1. NiCoB [Ima2, orthorhombic]: PET-OMat-S (machine-learned potential) bulk modulus 257 GPa
2. inverse perovskite PbCa3O: DFT-PBEsol bulk modulus 57 GPa
3. SiC7 [P-43m, cubic]: DFT-PBEsol bulk modulus 349 GPa
4. trigonal Te [P3_121, trigonal]: DFT (LDA) bulk modulus 41 GPa; vs observed: bulk modulus = 23 GPa (298 K, isothermal)
5. CrCuK4S4 [I222, orthorhombic]: PET-OMat-S (machine-learned potential) bulk modulus 26 GPa
6. Zn2Mg6CN [P4/mmm, tetragonal]: DFT-PBE bulk modulus 65 GPa
7. YInAlN3 [P3m1]: PET-OMat-S (machine-learned potential) bulk modulus 171 GPa
8. AlGaS3 [C2/m, monoclinic]: MACE-MPA-0+D3(BJ) (machine-learned potential) bulk modulus 84 GPa
9. body-centered cubic W: GFN1-xTB (tight binding) bulk modulus 283 GPa; vs observed: bulk modulus = 310 GPa (soft)
10. YSc2InN4 [P4mm]: DFT-PBE bulk modulus 167 GPa
11. Ta2As3 [C2/m, monoclinic]: SevenNet-l3i5 (machine-learned potential) bulk modulus 103 GPa
12. diamond cubic Si [Fd-3m, cubic]: rVV10 bulk modulus 87 GPa; vs observed: bulk modulus = 99 GPa (diamond)
13. Ni3Pt3CoPd [P-4m2, tetragonal]: SevenNet-l3i5 (machine-learned potential) bulk modulus 247 GPa
14. cubic perovskite TiPbO3, cell parameters taken from BaTiO3: PET-OMat-S (machine-learned potential) bulk modulus 139 GPa; vs observed: unstrained TiPbO3 (P4mm): bulk modulus = 81.56 GPa
15. V3La2K2O10 [I4/mmm, tetragonal]: CHGNet 0.3.0 (machine-learned potential) bulk modulus 70 GPa
16. RbH2PO3Te [Cm, monoclinic]: DFT-PBEsol bulk modulus 20 GPa
17. InSc2Y3N6 [P3m1, trigonal]: DFT (r2SCAN) bulk modulus 183 GPa
18. WSnLi2O6 [P4/m, tetragonal]: PET-OMAD-S (machine-learned potential) bulk modulus 144 GPa
19. AlBAsSb [Pmm2, orthorhombic]: PET-OMat-S (machine-learned potential) bulk modulus 75 GPa
20. ZrNiO3 [R3c, rhombohedral]: SevenNet-l3i5 (machine-learned potential) bulk modulus 163 GPa
21. zinc-blende HgTe: PET-OMat-S (machine-learned potential) bulk modulus 36 GPa; vs observed: bulk modulus = 43 GPa (zincblende)
22. SnGeS2 [Cm, monoclinic]: DFT-PBEsol bulk modulus 49 GPa
23. zinc-blende SiGe: MACE-MPA-0 (machine-learned potential) bulk modulus 75 GPa
24. NbInO2S2 [P2_1, monoclinic]: DFT-PBEsol bulk modulus 72 GPa
25. SnSSe [P-3m1, trigonal], cell parameters taken from ZrSSe: PBE+D3(BJ) bulk modulus 44 GPa
26. Fe4DyLu [F-43m, cubic]: MACE-MPA-0 (machine-learned potential) bulk modulus 103 GPa
27. Au [Fm-3m]: DFT-PBE bulk modulus 143 GPa; vs observed: bulk modulus = 171 GPa
28. Mo4ZrHfN6 [P3m1, trigonal]: PET-OMat-S (machine-learned potential) bulk modulus 288 GPa
29. Cd5S3Se2 [I-4m2, tetragonal]: Stillinger-Weber (force field) bulk modulus 58 GPa
30. cubic InN: GFN1-xTB (tight binding) bulk modulus 78 GPa; vs observed: InN (wurtzite, P63mc): bulk modulus = 140 GPa (300 K, adiabatic, derived from measured elastic constants)
31. PdNi2 [P-3m1, trigonal]: EAM (force field) bulk modulus 144 GPa
32. Zn7SeSTe5 [Cm]: PET-MAD-S 1.6 (machine-learned potential) bulk modulus 51 GPa